Computed values

According to DFT (r2SCAN), the (1 1 2) surface of MoCeN2 (No. 62) has a surface energy of 1.60 J/m2.
According to r2SCAN+rVV10, the (1 0 1) surface of AlMg2AgTe4 (No. 121) has a surface energy of 0.51 J/m2.
According to DFT (r2SCAN), the (012) surface of SrAu2In2 (Pnma) has a surface energy of 0.77 J/m2.
At the DFT (r2SCAN) level, the (02-21) surface of NaAu31S16 (R-3m) shows a surface energy of 0.50 J/m2.
At the DFT (r2SCAN) level, the (110) surface of Sc2TeO6 (P42/mnm) shows a surface energy of 1.20 J/m2.
At the r2SCAN+rVV10 level, the (1 0 1) surface of Zn3IrBa (No. 74) shows a surface energy of 1.05 J/m2.
According to DFT (r2SCAN), the (312) surface of FeSn2 (I4/mcm) has a surface energy of 0.86 J/m2.
According to r2SCAN+rVV10, the (210) surface of As5Se8 (F-43m) (remark: perhaps lowered by a distortion) has a surface energy of 0.24 J/m2.
According to DFT (r2SCAN), the (2 2 1) surface of MgDy2Si2 (No. 127) has a surface energy of 1.48 J/m2.
According to DFT (r2SCAN), the (1 0 0) surface of NbSc7N8 (No. 225) has a surface energy of 1.42 J/m2.
According to DFT (r2SCAN), the (10-12) surface of Mn2Fe3Al4 (P-3m1) has a surface energy of 1.85 J/m2.
At the DFT (r2SCAN) level, the (001) surface of CuHg2AlS4 (I-4) (remark: may be polar) shows a surface energy of 0.48 J/m2.